DFT results

formula	space group	system	method	remark	result
CO adsorbed on bare amorphous InGaZnO4	-	coverage 0.86 per nm², intact	rev-vdW-DF2//r2SCAN+rVV10	not checked against measurements; one small patch, and a learned potential made the glass; a bond of the surface opens	adsorption energy (negative if bound) -1.07 eV
α-cristobalite SiO₂(101) with OSi(CH3)3 and OH surface densities of 2.4 and 2.4 nm⁻², respectively	-	band of the rock of CH3 bonded to Si (mixed with the antisymmetric Si-C stretch of CH3 bonded to Si; motion of the slab's own bonds; the 3rd highest in wavenumber of 3 such; 12 modes per cell), 1.6 nm² cell	r2SCAN+rVV10	such values missed their lab check in r2SCAN+rVV10; one of several forms of this termination; less sure, as it couples to atoms that were held	harmonic wavenumber of the band's lowest mode 670 cm-1; harmonic wavenumber of the band's highest mode 714 cm-1
diamond (C)	-	Re at a substitutional site, in its lowest form at each charge	HSE06	-	relaxation volume (charge -1, Fermi level at the valence band top) 14.5 Å³; relaxation volume (charge -1, Fermi level at the conduction band bottom) 13.7 Å³; slope of the formation energy with tensile biaxial strain in the (001) plane (charge -1, Fermi level at the valence band top) -751 meV/%; slope of the formation energy with tensile strain under uniaxial stress along [110] (charge -1, Fermi level at the valence band top) -372 meV/%
hydroxylated monoclinic HfO₂(-111) surface (2.3 terminal OH/nm², 2.3 bridging OH/nm²)	-	surface Hf atom (bonded to 5 O, and to F of the adsorbate; 2.0 Å below the adsorbate-free surface's top heavy atom) beside reacted NF3 (split into FN (on O) and 2 × F (on Hf)), coverage 0.76 per nm²	r2SCAN ΔSCF on r2SCAN+rVV10 geometries	its lab check passed, but had no case like this; other products may be lower; less sure for a transition metal in a compound	core-level Hf 4f7/2 binding-energy shift (relative to the substrate's own line) 0.41 eV; initial-state part of the Hf 4f7/2 shift (relative to the substrate's own line) 0.25 eV; final-state (screening) part of the Hf 4f7/2 shift (relative to the substrate's own line) 0.16 eV
bare W(110) slab	-	NH3 adsorbed on a full inhibitor layer of (dimethylamino)trimethylsilane (bound by SiMe3(NMe2) → SiC5H14N* + ½ H2; 2.0 per nm²), 1.48 nm² cell, gas at 10 Pa	transition-state theory on r2SCAN+rVV10	this method missed its lab check on layers' densities and losses; includes a rearrangement of the surface	log10 of the equilibrium fractional coverage by the intact molecule, ignoring reactions (250 °C) -8.8
polar Pca2₁ Hf₀.₅Zr₀.₅O₂ with cation-site Al and anion-site F fractions of 3.12% and 1.56% respectively	-	stress-free, one quasi-random Zr16Hf15AlO63F cell, uniform polarization reversal with the polar and spacer layers swapping roles	LDA	the same calculation in r2SCAN+rVV10 missed its lab check; another path to the same state is lower; real films switch at far lower fields	intrinsic coercive field from the path's steepest slope (forward) 20.4 MV/cm; intrinsic coercive field from the path's steepest slope (backward) 17.6 MV/cm
SnCl₂(AsH₃) → SnCl(AsH₃) + Cl (gas phase)	-	-	PBE0-D3(BJ)//ωB97X-D3(BJ)	not checked against measurements	bond dissociation energy at 0 K 3.94 eV
amorphous indium gallium zinc oxide with an atomic ratio of In:Ga:Zn = 1:4:1	-	O atom (bonded to 2 Ga and 1 Zn at 1.80 to 1.97 Å), defect-free, quenched sample 2	LAK on r2SCAN geometries	such values missed their lab check; a learned potential made the glass	quadrupole coupling C_Q of ¹⁷O 4.90 MHz
parallel bilayer of PtS2 sliding from AbC AbC to AbC BcA stacking	-	sites lettered from the bottom, anions in capitals	r2SCAN+rVV10	-	lattice constant (fixed at the lone layer's) 3.527 Å
single Pd adatom on clean TiN(100)	-	-	transition-state theory on RPBE with r2SCAN+rVV10's prefactor	the same calculation in r2SCAN+rVV10 missed its lab check on barriers; the program warned about an electronic state; only a scale, as the barrier is under 3 kT	rate per path of hopping in the easiest direction (400 °C) 3e+10 s⁻¹
[Co(H₂O)₆]²⁺ + C₄H₄O₄²⁻ = [Co(C₄H₄O₄)(H₂O)₅] + H₂O (aqueous)	-	ligand, in any protonation state: succinate	LC-ωPBE-D3(BJ)/SMD//B3LYP-D4 with no outer waters	the same calculation in ωB97M-V/SMD missed its lab check; the method's mean absolute error on like measurements is 8.8 log units	log10 of the binding constant at 25 °C 12.5
process CrO₂Cl(g) + e⁻ → CrO₂(g) + Cl⁺(g) + 2e⁻	-	-	CCSD(T)//ωB97X-D3(BJ)	not checked against measurements; some of this molecule's thresholds have a large triples correction; spin-contaminated	thermochemical threshold energy at 0 K 16.59 eV
amorphous indium gallium zinc oxide with an atomic ratio of In:Ga:Zn = 5:1:6	-	Ga atom (bonded to 4 O; 3.98 Å from the defect) at an O vacancy holding two H (charge +2; as one H on metal and a hydroxyl; the missing O was bonded to 2 In and 1 Ga; nearest metals Ga at 1.7 Å, In at 2.1 Å, Zn at 3.2 Å, In at 3.3 Å and Zn at 3.4 Å)	LAK on r2SCAN geometries	such values missed their lab check; a learned potential made the glass	quadrupole coupling C_Q of ⁷¹Ga -12.8 MHz
Ir(111) (clean surface)	-	C atom (in C2H6Ga; bonded to 3 H and Ga; one of 2 alike) of the adsorbed product of the step GaMe3 → GaMe2* + Me*, coverage 0.98 per nm²	r2SCAN on r2SCAN+rVV10 geometries	the product may have lower forms	Bader charge of C (ground state) -0.41 e; Bader charge of C (with the core hole, counting its charge) -1.22 e; adsorbate's gain of Bader electrons with the core hole (which overstates the charge transfer) 0.55
one Rh adatom on O/Mo(110) (θ_O = 0.5 ML, 2×1 order, O in threefold hollows)	-	-	transition-state theory on r2SCAN+rVV10	this method missed its lab check on barriers; the adatom is metastable, as it's lower once it enters or rearranges the surface; a lower route may have been missed; the prefactor is assumed, and may be tenfold off	rate per path of hopping in the second easiest direction (25 °C) 1.1e-16 s⁻¹; rate per path of hopping in the second easiest direction (100 °C) 5.4e-11 s⁻¹; rate per path of hopping in the second easiest direction (250 °C) 0.00018 s⁻¹; rate per path of hopping in the second easiest direction (400 °C) 0.71 s⁻¹
gaseous TiF3	-	-	ωB97X-D3(BJ)	-	dipole moment 0.01 D
bare Ru(0001) slab	-	(cyclopentadienyl)tris(dimethylamido)hafnium adsorbed on a full inhibitor layer of pyridine (bound by pyridine → pyridine*; 2.5 per nm²), less one molecule per cell,, 1.57 nm² cell, gas at 10 Pa	transition-state theory on rev-vdW-DF2//r2SCAN+rVV10	not checked against measurements; with estimated vibrations	log10 of the equilibrium fractional coverage by the intact molecule, ignoring reactions (250 °C) -2.8
CsCl-type OsAl	-	r2SCAN structure	r2SCAN + spin-orbit coupling + Boltzmann transport with a constant mean free path	not checked against measurements	transverse orbital magnetoresistance Δρ/ρ (averaged over three axes, with field times mean free path at 100 T nm) 0.22 %; transverse orbital magnetoresistance Δρ/ρ (averaged over three axes, with field times mean free path at 1000 T nm) 12 %; longitudinal orbital magnetoresistance Δρ/ρ (averaged over three axes, with field times mean free path at 100 T nm) 0.035 %; longitudinal orbital magnetoresistance Δρ/ρ (averaged over three axes, with field times mean free path at 1000 T nm) 1.4 %
amorphous-phase ZrO₂	-	one Kr atom, at one cell's lowest site, centred 1.62 Å from the nearest atom of the undisturbed glass, closest contact Kr to O 2.70 Å	r2SCAN on r2SCAN+rVV10 geometries	not checked against measurements; a learned potential made the glass; bonds of the glass change	solution energy (from the free gas, negative if bound) 2.89 eV
N adatom on clean RuO₂(110)	-	coverage 0.85 per nm², reacted: NO (with O from the surface, on Ru)	r2SCAN+rVV10	this method missed its lab check; the slab's magnetism is unchecked; the slab's magnetism is probably much exaggerated; other products may be lower	reactive adsorption energy from the gas (negative if exothermic) -3.89 eV
reaction cyclo[CH(SiH3)CHCHCHCH]* → cyclo[CH(SiH2)CHCHCHCH]* + H* on Si/Ti-terminated C54-TiSi2(131) (axes a < b < c)	-	-	harmonic transition-state theory on rev-vdW-DF2	this method missed its lab check on barriers	log10 of the forward rate constant in s⁻¹ (200 °C) 13.0; log10 of the forward rate constant in s⁻¹ (300 °C) 13.0; log10 of the forward rate constant in s⁻¹ (400 °C) 13.1; log10 of the reaction probability per collision from the gas (300 °C) 0.0
Ta/InSe monolayer with one upper-face Se monovacancy (one Ta atom, no substrate)	-	-	rev-vdW-DF2 on r2SCAN+rVV10 geometries	the same calculation in r2SCAN+rVV10 missed its lab check; may not be converged	energy relative to the free atom (at the transition state for passing through) -4.21 eV; energy relative to an adatom on the pristine sheet (at the transition state for passing through) 0.66 eV
amorphous Ga-Zn mixed oxide with a molar Ga-to-Zn ratio of 1:2	-	O atom (bonded to 2 Ga and 1 Zn; 3.39 Å from the defect) at interstitial H (charge -1; as H on metal; nearest metals Zn at 1.6 Å, Zn at 1.8 Å, Zn at 2.8 Å, Zn at 3.2 Å and Ga at 3.3 Å)	LAK on r2SCAN geometries	such values missed their lab check; a learned potential made the glass; usually not the lowest form at this charge; includes a lasting rearrangement of the glass	quadrupole coupling C_Q of ¹⁷O 4.25 MHz
amorphous indium gallium zinc oxide with an atomic ratio of In:Ga:Zn = 3:1:2	-	O atom (bonded to 3 In and 1 Zn at 2.00 to 2.38 Å), defect-free, quenched sample 3	r2SCAN with semicore states	such values missed their lab check; a learned potential made the glass	quadrupole coupling C_Q of ¹⁷O -2.71 MHz
Mo3 on S-deficient monolayer MoS₂ (freestanding, one S vacancy per 16 top S sites)	-	unreacted with the surface	rev-vdW-DF2	the same calculation in r2SCAN+rVV10 missed its lab check; rests on an intact structure that is metastable against reacting with the surface; the flat form isn't level	energy of the heaped or upright form less the flat-lying form 0.54 eV
Rh₅Ge₃	Pbam, #55	r2SCAN structure, axes c < a < b	r2SCAN + spin-orbit coupling + Boltzmann transport with a constant mean free path	the same calculation in r2SCAN missed its lab check	apparent carrier density from the size of the mean Hall coefficient at 295 K 4.26 ×10²² cm⁻³; Hall mobility at 295 K per nm of mean free path 0.664 cm²/(V s)
the Σ7 (111) twist grain boundary in fcc Cu	-	-	LAK + Landauer transport	the same calculation in r2SCAN missed its lab check	specific resistance 0.103 fΩ m²; mean electron reflection probability 10.3 %; Landauer conductance per area 0.9996 ×10¹⁵ S/m²
gas-phase reaction BH2(OtBu) → BH2(OH) + Me2C=CH2	-	-	PBE0-D3(BJ)	not checked against measurements	reaction enthalpy at 298 K 68.0 kJ/mol; reaction entropy at 298 K and 1 bar 173 J/(mol K)
clean Si(100)-p(2×2) surface with asymmetric dimers	-	C atom (in C4F6, which has no bond to the surface; bonded to 2 F and 2 C; one of 2 alike) of reacted octafluorocyclobutane (split into C4F6 (with no bond to the surface) and 2 × F (on Si)), coverage 0.85 per nm²	r2SCAN+rVV10	other products may be lower	bond length C-F 1.35 Å; shortest bond length C-C 1.50 Å; longest bond length C-C 1.57 Å; height above the adsorbate-free surface's top heavy atom 3.7 Å
O₃/Ni(111)	-	-	detailed balance with unit sticking on rev-vdW-DF2	this method missed its lab check on binding energies; a stray imaginary mode, so a lower structure may lie near; some starts fell apart, so it may be short-lived	log10 of the desorption rate constant in s⁻¹ (200 °C) -14.7; log10 of the desorption rate constant in s⁻¹ (300 °C) -9.3; log10 of the desorption rate constant in s⁻¹ (400 °C) -5.6
a-Al₂O₃ with a surface OH coverage of 7.2 per nm²	-	reaction Mo(CO)6 → Mo(CO)5* + CO at a full inhibitor layer of iodoethane (bound by EtI + H* → C2H5* + HI; 4.5 per nm²), less one molecule per cell,, 1.11 nm² cell	r2SCAN+rVV10	an unconfirmed saddle; one patch of a glass that a learned potential made; the slab has a lower form	reacting Mo-O distance at the transition state 2.92 Å; reacting Mo-C distance at the transition state 2.95 Å
gaseous HfOBr2	-	name: dibromooxohafnium	ωB97X-D3(BJ)	-	Hirshfeld charge on the Hf atom 0.87 e; Hirshfeld charge on the O atom -0.47 e; Hirshfeld charge on each Br atom -0.20 e